DFT results

With PBEsol, we obtain for ordered HgS₀.₅Te₀.₅ (R-3m, rhombohedral) a N(E) within ~0.2 eV of EF of 0.523 states/eV per atom, an average Fermi velocity of 6.056 10⁵ m/s and a total energy with respect to the Pmmn structure of 16.07 meV per atom.
With PBEsol, we obtain for AuInSb₂ (P-4m2, tetragonal) (remark: without LO-TO splitting) a highest phonon wavenumber at q = 0 (without LO–TO splitting) of 165 cm⁻¹.
Calculations on PbBa (Cmcm, orthorhombic) (biaxially strained by +1.6% in the (001) plane, cell otherwise fixed) with PBEsol yield a ⟨dNN⟩ of 3.398 Å, a distance from lead to the closest atom in its first coordination shell of 3.118 Å and a longest Pb bond length in the first coordination shell of 3.118 Å.
With PBE, we obtain for cubic LaH₂ a formation energy per atom of -0.63 eV/atom. As measured, it has a formation enthalpy of -48.3 kcal/mol (298 K).